At the a learned potential, on a structure that it relaxed and DFT didn't level, Zr3B4C (R-3m) (partner: Al(111), face: (0 0 1)) shows a work of adhesion to Al(111) by a learned potential, on a structure that it relaxed and DFT didn't of 3.49 J/m² and a wetting ratio with Al(111) by a learned potential, on a structure that it relaxed and DFT didn't of 1.63.